First-principles data

Within r2SCAN, orthorhombic Co2PtSi6 (Immm, orthorhombic) is found to have a V/N of 13.5 Å^3/atom. The (100) surface of Sc5InN6 (C2/m) (6.8 Å film) was studied in rSCAN, where its ionization energy equals 3.95 eV. A neutral vacancy on the Cu sublattice in trigonal Cu2LiRbTe2 (P-3m1, trigonal) (24-atom host supercell, chemical potentials taken from the elemental phases) was studied in PET-OMat-S+D3(BJ) (machine-learned potential), where its energy of formation equals -0.22 eV. Within MACE-MPA-0 (machine-learned potential), O on the N site (next to 4 Si) in rhombohedral GeN8Si5 (R-3m, rhombohedral) (1 in every 16 substituted) is found to have a ΔE_sub of -1.68 eV. Within revPBE+SOC, TaMo3CN3 (P3m1) (remark: doubtful: it includes the strain energy of another functional's geometry) is found to have an E_f of -0.32 eV atom⁻¹. orthorhombic Ge2NiPd (Pmn21, orthorhombic) was studied in PBE, where its V/N equals 15.2 Å^3/atom. In the lab, HfN (Fm-3m) shows a work function of 3.7 eV. The (001) surface of rock-salt HfN (Fm-3m) (11.3 Å film) was studied in r2SCAN, where its workfunction equals 2.18 eV. hexagonal PrSi2Zn3 (P6/mmm, hexagonal) was studied in r2SCAN+D4, where its net spin moment equals 0.45 μ_B/atom.